Calculations on the (10-11) α-Ga2O3 surface (space group R-3c, no. 167) (top layer O, then Ga, from the bulk band edges) with DFT-r2SCAN yield a valence band maximum below the vacuum level of 8.35 eV.
Calculations on the (111) surface of rock-salt CsH (space group Fm-3m) (ending in half a plane of Cs over H, from the bulk band edges) with r2SCAN+rVV10 yield a valence band maximum below the vacuum level of 1.94 eV.
Calculations on the (010) double perovskite La2MgPtO6 surface (top layer 2 O, then La, from the bulk band edges) with DFT-r2SCAN yield a valence band maximum below the vacuum level of 5.44 eV.
Calculations on the (010) Ca3VN3 surface (space group Cmcm, no. 63) (top layer 3 Ca, then 3 N, from the bulk band edges) with DFT-HSE06 yield a valence band maximum below the vacuum level of 2.72 eV.